DFT-PBEsol predicts that hexagonal LiAlPBr (P63mc, hexagonal) has a mean density of states in a window of roughly ±0.4 eV centred on E_F of 0.351 states/eV per atom.
DFT-PBEsol gives monoclinic SnPbCSi (Pm, monoclinic) (4 + 4 superlattice) a mean density of states in a window of roughly ±0.4 eV centred on E_F of 0.221 states/eV per atom.
DFT (LDA) predicts that trigonal manganese cobalt nickel silicide Mn2CoNiSi2 (P-3m1, trigonal) (2 + 2 superlattice) has a mean density of states in a window of roughly ±0.4 eV centred on E_F of 0.812 states/eV per atom, a spin polarisation of the electronic states near the Fermi level of -19.74 % and a highest spin magnetic moment among all atomic sites of 2.082 Bohr magnetons.
BLYP predicts that trigonal InAl2As2Bi (P3m1, trigonal) has a mean density of states in a window of roughly ±0.4 eV centred on E_F of 0.162 states/eV per atom.
DFT-PBE gives orthorhombic cobalt nickel boride CoNiB2 (Amm2, orthorhombic) a mean density of states in a window of roughly ±0.4 eV centred on E_F of 0.458 states/eV per atom.
WC gives TiVO4 (Pnc2) a mean density of states in a window of roughly ±0.4 eV centred on E_F of 0.423 states/eV per atom, a spin polarisation of the electronic states near the Fermi level of 94.68 % and a highest spin magnetic moment among all atomic sites of 0.756 Bohr magnetons.
DFT (LDA) gives Ta3Sb (Pm-3n) a mean density of states in a window of roughly ±0.4 eV centred on E_F of 0.448 states/eV per atom.
BLYP gives LiLaCdSbAs (Pmmm) (1 + 1 superlattice) a mean density of states in a window of roughly ±0.4 eV centred on E_F of 0.384 states/eV per atom.